Calculated properties

At the r²SCAN+rVV10 shifted to the HSE06 gap level, monoclinic TlPb$_{3}$Br$_{7}$ in C2/m shows an onset of direct absorption at 1 per μm of 3.54 eV, a calculated onset above band gap of 0.19 eV, an onset of direct absorption at 10 per μm of 3.85 eV, a direct absorption at 589 nm of 0.00 per μm and an efficiency of an ideal solar cell 0.5 μm thick by direct absorption of 1.0 %.